CsTi2Cl7 [P21/m] was studied in r2SCAN+U+rVV10, where its gravimetric heat capacity at constant volume (298 K) equals 0.485 kJ/(kg K).
Within DFT-r2SCAN, Sr3Al4O9 [No. 2] is found to have a gravimetric heat capacity at constant volume (298 K) of 0.556 kJ/(kg K).
Within DFT-r2SCAN, Al2Mo3O12 [No. 60] is found to have a gravimetric heat capacity at constant volume (298 K) of 0.559 kJ/(kg K).
Within DFT-r2SCAN, K2PdS2 [Immm] is found to have a gravimetric heat capacity at constant volume (298 K) of 0.470 kJ/(kg K).
Ca2V2O7 [No. 2] was studied in DFT-r2SCAN, where its gravimetric heat capacity at constant volume (298 K) equals 0.692 kJ/(kg K).
FeC4O4·2H2O [No. 148] was studied in r2SCAN+U+rVV10, where its gravimetric heat capacity at constant volume (298 K) equals 0.940 kJ/(kg K).
aragonite-type NdBO3 was studied in DFT-r2SCAN, where its gravimetric heat capacity at constant volume (298 K) equals 0.406 kJ/(kg K).
Tl2Ni(H2P2O7)2·2H2O [No. 2] was studied in r2SCAN+U+rVV10, where its gravimetric heat capacity at constant volume (298 K) equals 0.497 kJ/(kg K).
Within r2SCAN+rVV10, Fr2LiBiBr6 [No. 225] is found to have a gravimetric heat capacity at constant volume (298 K) of 0.214 kJ/(kg K).
Within r2SCAN+rVV10, Se2S [No. 4] is found to have a gravimetric heat capacity at constant volume (298 K) of 0.367 kJ/(kg K).
InAlN2 [Pna21] was studied in DFT-r2SCAN, where its gravimetric heat capacity at constant volume (298 K) equals 0.405 kJ/(kg K).
Cu2ZnSiSeS3 [No. 8] was studied in DFT-r2SCAN, where its gravimetric heat capacity at constant volume (298 K) equals 0.449 kJ/(kg K).
Within r2SCAN+rVV10, Pb2HgO2I2 [No. 12] is found to have a gravimetric heat capacity at constant volume (298 K) of 0.180 kJ/(kg K).
Li3TaO4 [No. 13] was studied in DFT-r2SCAN, where its gravimetric heat capacity at constant volume (298 K) equals 0.564 kJ/(kg K).
Ga3PSe3 [No. 31] was studied in DFT-r2SCAN, where its gravimetric heat capacity at constant volume (298 K) equals 0.337 kJ/(kg K).
Within r2SCAN+rVV10, K2CuTaSe4 [No. 70] is found to have a gravimetric heat capacity at constant volume (298 K) of 0.299 kJ/(kg K).
Within DFT-r2SCAN, Zn(HSO4)2 [P21/c] is found to have a gravimetric heat capacity at constant volume (298 K) of 0.724 kJ/(kg K).
PdP2O6 [Pmna] was studied in DFT-r2SCAN, where its gravimetric heat capacity at constant volume (298 K) equals 0.524 kJ/(kg K).
Ba3ZnO4 [R-3c] was studied in DFT-r2SCAN, where its gravimetric heat capacity at constant volume (298 K) equals 0.330 kJ/(kg K).
Within r2SCAN+U, åkermanite-type Ba2CoGe2O7 is found to have a gravimetric heat capacity at constant volume (298 K) of 0.397 kJ/(kg K).
Within r2SCAN+rVV10, Sr2ZnAs2 [Ibam] is found to have a gravimetric heat capacity at constant volume (298 K) of 0.308 kJ/(kg K).
NiSeO3 [No. 62] was studied in r2SCAN+U, where its gravimetric heat capacity at constant volume (298 K) equals 0.513 kJ/(kg K).
FeAl2O4 [No. 141] was studied in r2SCAN+U, where its gravimetric heat capacity at constant volume (298 K) equals 0.690 kJ/(kg K).
Ba5(BO3)3F [Pnma] was studied in DFT-r2SCAN, where its gravimetric heat capacity at constant volume (298 K) equals 0.374 kJ/(kg K).
Within DFT-r2SCAN, Pr2Ta2O7Cl2 [No. 12] is found to have a gravimetric heat capacity at constant volume (298 K) of 0.317 kJ/(kg K).
MgFe2PdO6 [No. 146] was studied in r2SCAN+U, where its gravimetric heat capacity at constant volume (298 K) equals 0.552 kJ/(kg K).
Within DFT-r2SCAN, CsPbPO4 [Pnma] is found to have a gravimetric heat capacity at constant volume (298 K) of 0.299 kJ/(kg K).
Within DFT-r2SCAN, Cs2TiF6 [P-3m1] is found to have a gravimetric heat capacity at constant volume (298 K) of 0.455 kJ/(kg K).
Within r2SCAN+rVV10, gamma-In2Se3 [P61] is found to have a gravimetric heat capacity at constant volume (298 K) of 0.256 kJ/(kg K).
Within r2SCAN+rVV10, Rb3PbCl5 [No. 62] is found to have a gravimetric heat capacity at constant volume (298 K) of 0.341 kJ/(kg K).
Within r2SCAN+U, LaCr(PO4)2 [No. 147] is found to have a gravimetric heat capacity at constant volume (298 K) of 0.514 kJ/(kg K).
Within DFT-r2SCAN, half-Heusler TiRhSb is found to have a gravimetric heat capacity at constant volume (298 K) of 0.255 kJ/(kg K).